{"compound": "InHf2Te4", "space_group": "P2/m", "method": "r2SCAN+rVV10", "electrons per atom (filled shells, In 5s)": 1.8, "band centre from the Fermi level (filled shells, In 5s) [eV]": -4.47, "electrons per atom (filled shells, In 5p)": 1.2, "electrons per atom (filled shells, Hf 5d)": 3.0, "electrons per atom (filled shells, Te 5s)": 1.7, "band centre from the Fermi level (filled shells, Te 5s) [eV]": -12.00}
{"compound": "Rb2HgF5", "space_group": "C2/c", "method": "r²SCAN", "electrons per atom (filled shells, Rb 4p)": 6.0, "band centre from the valence band top (filled shells, Rb 4p) [eV]": -8.27, "electrons per atom (filled shells, Hg 5d)": 9.5, "band centre from the valence band top (filled shells, Hg 5d) [eV]": -5.27, "electrons per atom (filled shells, F 2p)": 5.7, "band centre from the valence band top (filled shells, F 2p) [eV]": -2.48}
{"compound": "alpha-BaCaAlF7", "method": "r²SCAN", "electrons per atom (filled shells, Ba 5p)": 5.9, "band centre from the valence band top (filled shells, Ba 5p) [eV]": -8.55, "electrons per atom (filled shells, Al 3p)": 0.5, "band centre from the valence band top (filled shells, Al 3p) [eV]": -3.22, "electrons per atom (filled shells, F 2p)": 5.8, "band centre from the valence band top (filled shells, F 2p) [eV]": -1.73}
{"compound": "Sc5Ga2Bi2", "space_group": "Cmce", "method": "r²SCAN", "electrons per atom (filled shells, Bi 6s)": 1.7, "band centre from the Fermi level (filled shells, Bi 6s) [eV]": -11.33, "electrons per atom (filled shells, Bi 6p)": 4.0, "band centre from the Fermi level (filled shells, Bi 6p) [eV]": -2.84}
{"compound": "Cu8As2P", "space_group": "Immm", "method": "r²SCAN", "electrons per atom (filled shells, P 3p)": 4.2, "band centre from the Fermi level (filled shells, P 3p) [eV]": -5.14}
{"compound": "KHgCdCl5", "space_group": "C2/c", "method": "r2SCAN+rVV10", "electrons per atom (filled shells, K 3p)": 6.0, "band centre from the valence band top (filled shells, K 3p) [eV]": -11.44, "electrons per atom (filled shells, Hg 5d)": 10, "band centre from the valence band top (filled shells, Hg 5d) [eV]": -5.15, "electrons per atom (filled shells, Cd 4d)": 10, "band centre from the valence band top (filled shells, Cd 4d) [eV]": -6.57}
{"compound": "C28H34N4O2", "space_group": "P-1", "method": "r2SCAN+rVV10", "electrons per atom (filled shells, N 2p)": 3.5, "band centre from the valence band top (filled shells, N 2p) [eV]": -5.84}
{"compound": "MgZrTi", "space_group": "Cmcm", "method": "r²SCAN", "electrons per atom (filled shells, Zr 4d)": 3.4, "band centre from the Fermi level (filled shells, Zr 4d) [eV]": -1.47, "electrons per atom (filled shells, Ti 3d)": 2.9, "band centre from the Fermi level (filled shells, Ti 3d) [eV]": -1.19}
{"compound": "Na4AlCr3O8", "space_group": "R-3m", "method": "r2SCAN+U", "electrons per atom (filled shells, Al 3p)": 0.6, "band centre from the valence band top (filled shells, Al 3p) [eV]": -4.57, "electrons per atom (filled shells, Cr 3d)": 4.1, "band centre from the valence band top (filled shells, Cr 3d) [eV]": -2.08, "electrons per atom (filled shells, O 2p)": 5.1, "band centre from the valence band top (filled shells, O 2p) [eV]": -3.26}
{"compound": "Ba2Cu3ZnGe4", "space_group": "P-4m2", "method": "r²SCAN", "electrons per atom (filled shells, Ba 5p)": 6.0, "band centre from the Fermi level (filled shells, Ba 5p) [eV]": -13.08, "electrons per atom (filled shells, Cu 3d)": 9.7, "band centre from the Fermi level (filled shells, Cu 3d) [eV]": -3.07, "electrons per atom (filled shells, Zn 3d)": 10, "band centre from the Fermi level (filled shells, Zn 3d) [eV]": -7.30}
{"compound": "CaRh6Sn6", "space_group": "Immm", "method": "r²SCAN", "electrons per atom (filled shells, Rh 4d)": 8.4, "band centre from the Fermi level (filled shells, Rh 4d) [eV]": -2.53, "electrons per atom (filled shells, Sn 5s)": 1.4, "band centre from the Fermi level (filled shells, Sn 5s) [eV]": -7.86, "electrons per atom (filled shells, Sn 5p)": 2.6, "band centre from the Fermi level (filled shells, Sn 5p) [eV]": -3.56}
{"compound": "KAgSeF6", "space_group": "P312", "method": "r²SCAN", "electrons per atom (filled shells, F 2p)": 5.5, "band centre from the valence band top (filled shells, F 2p) [eV]": -3.77}